DFT results

crystal & system & theory & remark & result \\
\hline
Cl-terminated Si0.5Ge0.5(100)-(2×1) (one Cl per dimer atom) & one impact of a neutral 25 eV Xe atom, normal incidence, impact parameter 0.53 Å to Cl (2.0 Å above the top) and 1.22 Å to Ge (at the top), slab at 0 K, at the instant of peak force on the projectile & r²SCAN+rVV10 on r²SCAN geometries & not checked against measurements; one trajectory, not a mean & potential energy relative to the slab at rest and the projectile at infinity 8.86 eV \\
CH3CH(CH3)OH* → CH3C(CH3)OH* + H* on acac-precovered Mo(110) (2.3 acac/nm²) & 1.75 nm² cell, acac: acetylacetonate & harmonic transition-state theory on optB88-vdW//rev-vdW-DF2 & the same calculation in rev-vdW-DF2 missed its lab check on clean surfaces' barriers; the layer has a lower arrangement that the search missed; the barrier may be too high, as the path starts above the reactants' lowest state; may be too fast, as any rise to the separated fragments isn't counted & log10(k_f/s⁻¹) at 200 °C -0.5; log10(k_f/s⁻¹) at 300 °C 1.9; log10(k_f/s⁻¹) at 400 °C 3.6; decadic logarithm of the reactive sticking coefficient at 300 °C in the absence of blocking by the layer -10.3 \\
amorphous In-Ga-Zn oxide (In:Ga:Zn = 2:3:1) & O atom (bonded to 1 Ga and 2 Zn; 3.96 Å from the defect) at an O vacancy (charge +2; the missing O was bonded to 1 In and 2 Ga; nearest metals Ga at 2.0 Å, In at 2.0 Å, Ga at 3.0 Å, Ga at 3.1 Å and Ga at 3.5 Å) & LAK on r²SCAN geometries & such values missed their lab check; a learned potential made the glass & C_Q (e²qQ/h) of ¹⁷O 4.18 MHz \\
V_O defect in the interface region of a-HfO2 on a-SiO2 & 0.6 Å into the amorphous HfO2 from interface 2, total charge +2, reaction: H in the O vacancy + H on a nearby anion → the vacancy + H2 & DFT-HSE06 & one path at one site in one model; may include a change elsewhere in the stack; the reactants have a lower arrangement; not checked against measurements & activation energy of the forward reaction 1.39 eV \\
Hf0.5Zr0.5O2:Ti (12.5 cat%) in the monoclinic P21/c phase & in-plane cell vectors of the polar phase's (111) plane scaled by +2% biaxial strain, own orientation of lowest energy, one special quasi-random Hf14Zr14Ti4O64 cell & r²SCAN+rVV10 & not checked against measurements & smallest pseudocubic lattice constant 4.917 Å; second-longest pseudocubic lattice parameter 5.095 Å; pseudocubic long-axis length 5.281 Å \\
polar orthorhombic (Pca21) ZrO2 with La on 6.25% of the cation sites and Nb on 6.25% of the cation sites & in-plane cell vectors of the polar phase's (001) plane scaled by 0% biaxial strain, own orientation of lowest energy, one special quasi-random Zr28La2Nb2O64 cell & DFT-r2SCAN & not checked against measurements & smallest pseudocubic lattice constant 5.108 Å; second-longest pseudocubic lattice parameter 5.132 Å; pseudocubic long-axis length 5.312 Å \\
a free-standing (001) film of 6 cation layers cut from monoclinic (P21/c) Hf0.5Zr0.5O2 & Hf and Zr in alternate planes, 2×1 cell, bare, doped with 1 Mg for Hf and 1 O vacancy per 53 Å² cell, dopants in the second cation layer at the face with the lower vacuum level before doping & LDA on r²SCAN+rVV10 geometries & not checked against measurements & Mg substitution energy, rocksalt MgO consumed and monoclinic HfO2 produced 0.783 eV per Mg; vacuum-level offset relative to its undoped value (high-E_vac face minus low-E_vac face, labelled prior to doping) -0.43 eV \\
monoclinic hafnium oxide & Tc atom occupying a Hf lattice site, charge +1, spin 1, about C1 symmetry, nucleus: O with 1 Tc at 1.93 Å and 2 Hf at 2.14 to 2.20 Å, 1.93 Å from the atom with the most spin & DFT-HSE06 & - & isotropic ¹⁷O hyperfine constant A_iso -4.77 MHz; ¹⁷O dipolar hyperfine coupling T (A∥ = a_iso + 2T) -5.37 MHz; oxygen-17 quadrupole coupling constant (QCC) -4.34 MHz; asymmetry parameter of the electric-field-gradient (EFG) tensor 0.50; spin-up minus spin-down electron count in the atom's Voronoi cell 0.082 electrons; s-projected spin magnetization within the atom's PAW sphere 0.001 electrons \\
amorphous InGaZnO4 quenched at 270 K/ps & In atom (neighbours O at 2.02, 2.06, 2.12 and 2.13 Å; H at 2.06 Å; nearest metal Zn at 3.27 Å; 2.06 Å from the defect) at an O vacancy holding one H (charge 0; as H on metal; the missing O was bonded to 1 In, 1 Ga and 1 Zn; nearest metals Ga at 1.3 Å, Zn at 2.2 Å, In at 2.3 Å, In at 3.1 Å and Ga at 3.5 Å) & HSE06 on r²SCAN geometries & a learned potential made the glass; it may ionize in a larger cell; this form is never the stable one in HSE06 & s-projected atomic spin population (PAW sphere) 0.010 electrons; n_p↑ − n_p↓ within the atomic PAW sphere 0.012 electrons; n_d↑ − n_d↓ in the atom's PAW sphere 0.006 electrons \\
reaction AlH3(N(CH3)3)* → AlH3* + N(CH3)3* on Rh(111) precovered with 1.3 hfac per nm² & 1.57 nm² cell, hfac: hexafluoroacetylacetonate & harmonic transition-state theory on r²SCAN+rVV10//rev-vdW-DF2 & the same calculation in rev-vdW-DF2 missed its lab check on clean surfaces' barriers; it may split as it lands; only an estimate, as no saddle converged; the slab's lower magnetic state isn't used; may be too fast, as any rise to the separated fragments isn't counted & log10(k_f/s⁻¹) at 200 °C -14.8; log10(k_f/s⁻¹) at 300 °C -9.7; log10(k_f/s⁻¹) at 400 °C -6.1 \\
amorphous InGaZnO_x (In/Ga/Zn molar ratio 4/1/1) & O atom (bonded to 2 In and 1 Ga; 3.95 Å from the defect) at an O vacancy with one H 4.1 Å away (charge -1; as H on metal; the missing O was bonded to 3 In and 1 Ga; the metals nearest to the vacant site are In at 1.6 Å, In at 1.7 Å, In at 2.5 Å, In at 3.3 Å and In at 3.4 Å) & DFT-r2SCAN & not checked against measurements; a learned potential made the glass; it may ionize in a larger cell; metals trap two of the electrons, and in HSE06 such forms are almost never as stable as charge +1; without the cell's charged background, about 0.2 eV higher per unit of positive charge; with the core hole its sign may differ & initial-state O 1s core-level shift (CLS) from the mean O binding energy in the defect-free film -0.33 eV; initial-state contribution to the O 1s binding energy shift, referenced to the same atom with no defect present -0.56 eV \\
a free-standing (10-10) film of 6 cation layers cut from wurtzite (P63mc) AlN & 3×2 cell, bare, doped with 1 Y for Al per 92 Å² cell, dopants in the outermost cation layer & r²SCAN+rVV10 & not checked against measurements & mean Y ECoN 3.0; mean distance from Y to its bonded neighbours 2.163 Å; average net Bader charge per Y atom 1.99 e; average change in host bond vectors far from the dopant sites 0.00 Å \\
crystalline silicon (Fd-3m) with 3.9×10²⁰ cm⁻³ of zinc impurities occupying 0.781% of the lattice sites & periodically repeated neutral dopants, lattice constants fixed at the undoped r2SCAN values, no SOC & DFT-r2SCAN & not checked against measurements; its carriers are neither clearly free nor bound & change in CBM energy due to doping, with the host atom cores as reference 0.042 eV; spectral weight retained by the conduction band edge 99 %; Zn character of the CBM 0.5 % \\
cubic Y2O3 & substitutional Si impurity at the Y site paired with a vacancy on the Y sublattice (Si(Y)–V(Y)), charge -1, spin 1/2, on the Y site with 6 O at a mean 2.28 Å and the Y site with 6 O at a mean 2.28 Å, about C1 symmetry, nucleus: Y with 6 O at 2.24 to 2.33 Å, 4.96 Å from the atom with the most spin & PBEsol on HSE06 geometries & this charge is never the stable one; the isotropic part lacks core polarization & ⁸⁹Y isotropic hyperfine coupling constant -0.81 MHz; axial component b of the ⁸⁹Y hyperfine tensor (where A∥ = a + 2b) -0.83 MHz \\
amorphous In-Ga-Zn oxide (In:Ga:Zn = 3:1:1) & O atom (bonded to 2 In and 2 Ga; 2.57 Å from the defect) at interstitial H (charge +1; as a hydroxyl; nearest metals Ga at 2.4 Å, In at 2.6 Å, Ga at 2.6 Å, In at 2.9 Å and In at 2.9 Å) & DFT-r2SCAN & not checked against measurements; a learned potential made the glass; without the cell's charged background, about 0.2 eV higher per unit of positive charge; with the core hole its sign may differ & initial-state O 1s core-level shift (CLS) from the mean O binding energy in the defect-free film 0.44 eV; initial-state contribution to the O 1s binding energy shift, referenced to the same atom with no defect present 0.10 eV \\
gaseous V(NCO)4⁻ & triplet, anion of: tetrakis(isocyanato)vanadium & PBE0-D3(BJ)//ωB97X-D3(BJ) & the singlet is spin-contaminated, so the true gap is probably about twice this & E_el(S = 0) − E_el(S = 1) 0.52 eV \\
monolayer of MoS2, then modified (S replaced by 2 O: 2.9 per nm²) & recoil ejection of S from the surface, outward normal impulse on the sulfur atom, bound to the surface via 4 molybdenum neighbors and recessed 2.17 Å from the highest atom, recoil energy 7.75 eV, one trajectory in a 1.40 nm² cell at 0 K & r²SCAN molecular dynamics & - & elevation of S relative to its starting height at an elapsed time of 106.12 fs 3.54 Å; elevation of S relative to its starting height at an elapsed time of 130.12 fs 4.06 Å; elevation of S relative to its starting height at an elapsed time of 151.12 fs 4.54 Å; elevation of S relative to its starting height at an elapsed time of 172.12 fs 5.02 Å \\
•C≡C3 dangling-bond defect centered on a top-layer Si site near the SiO2/4H-SiC{0001} interface (model 4) & 0.9 Å into the 4H-SiC from interface 1, the Si face, (0001), of 4H-SiC against SiO2, total charge 0, reaction: C-Cl + H2O → C-OH + HCl & RPBE & one path at one site in one model; an end point may not be fully relaxed; not checked against measurements & E(TS) w.r.t. isolated passivated site (q = 0) + gas-phase H2O 3.47 eV; final-state energy E_FS measured from the neutral passivated site and gas-phase H2O at infinite separation 1.30 eV \\
solid Re(C5H4I)(CO)3 (C5H4I has SMILES Ic1cc[cH-]c1) & molecular crystal, space group P212121, 4 formula units per primitive cell & r²SCAN-D4//rev-vdW-DF2 & the same calculation in rev-vdW-DF2 missed its lab check on differences between like compounds; melting and decomposition are ignored; this method overstates metal-organics' vapor pressures, on average over tenfold; a very soft mode may overstate the entropy and pressure & log₁₀(P_sat/Pa) at 25 °C 0.3; log₁₀(P_sat/Pa) at 75 °C 2.6; log₁₀(P_sat/Pa) at 125 °C 4.3; sublimation temperature T_sub at a vapour pressure of 1 mmHg 337 K \\
α-cristobalite SiO2(101) with 4.9 NH2 per nm² & etch step (*O)3Si(NH2) + HF(g) → (*O)2SiF(NH2) + *OH (HF breaking the Si-O back bond), computational cell spanning 1.63 nm² in the surface plane & rev-vdW-DF2//r²SCAN+rVV10 & not checked against measurements; the surface is metastable, as it has a lower form & initial-state adsorption energy E_ad (negative for binding) -0.65 eV; E(product) − E(separated reactants) 0.25 eV; energy of reaction from isolated reactants to product at the most favorable site sampled -0.47 eV \\
amorphous InGaZnO_x (In/Ga/Zn molar ratio 1/4/1) & In atom (bonded to 6 O; 2.80 Å from the defect) at interstitial H (charge -1; as a hydroxyl; nearest metals Ga at 2.3 Å, Zn at 2.6 Å, Ga at 2.6 Å, In at 2.8 Å and Zn at 2.9 Å) & LAK on r²SCAN geometries & such values missed their lab check, which had only other elements; a learned potential made the glass; metals trap two of the electrons, and in HSE06 such forms are almost never as stable as charge +1; includes a lasting rearrangement of the glass & indium-115 quadrupolar coupling C_Q -195 MHz \\
amorphous In-Zn oxide (In:Zn = 1:3) & O atom (of those within 4 Å) whose 1s level changes most at an O vacancy (charge +2) & LAK with a full core hole on r²SCAN geometries & such values missed their lab check; a learned potential made the glass; some sites include a lasting rearrangement of the glass & onset energy E_onset of the O K absorption edge at 0.25 Mb (average of 34 site values, 1 eV broadening, calibrated against the measured ZnO peak) 531.47 eV; lower end of the range of oxygen K-edge onsets across 34 sites (defined at 0.25 Mb, 1 eV spectral broadening, energy axis calibrated with the measured ZnO peak) 530.71 eV; photon energy at which the O K-edge absorption cross-section rises to 0.25 Mb (highest of 34 sites, 1 eV broadening, calibrated on the experimental ZnO peak) 531.96 eV; variability (1 SD) of the O K-edge absorption threshold across 34 sites 0.28 eV; mean O K-edge absorption threshold energy over the 8 sites coordinated to 2 In and 2 Zn (defined at 0.25 Mb, 1 eV broadening, energy axis calibrated on the measured ZnO peak) 531.46 eV; mean O K-edge absorption threshold energy over the 14 sites coordinated to 1 In and 3 Zn (defined at 0.25 Mb, 1 eV broadening, energy axis calibrated on the measured ZnO peak) 531.63 eV \\
Cl-substituted a-Al2O3 (initially bare, 5.4 O nm⁻² replaced, 2 Cl for each) & reaction O(surface) + 2 HCl(g) → 2 Cl(surface) + H2O(g), simulation cell with a 1.11 nm² cross-section parallel to the surface & HSE06//r²SCAN+rVV10 & not checked against measurements; a rebuilt layer, which a real surface needn't reach; one patch of a glass that a learned potential made & integral reaction energy at this coverage, averaged from zero coverage -0.67 eV; mean energy change of the reaction on going from 2.7 nm⁻² to this coverage -0.01 eV \\
bimolecular gas-phase exchange reaction SiH3N(CH3)2 + Ga(CH3)3 → SiH2(CH3)(N(CH3)2) + GaH(CH3)2 & - & ωB97M-V//ωB97X-D3(BJ) & - & Eckart-barrier tunneling enhancement factor at the highest saddle point at 100 °C 1; Eckart-barrier tunneling enhancement factor at the highest saddle point at 200 °C 1; Eckart-barrier tunneling enhancement factor at the highest saddle point at 300 °C 1; Eckart-barrier tunneling enhancement factor at the highest saddle point at 400 °C 1 \\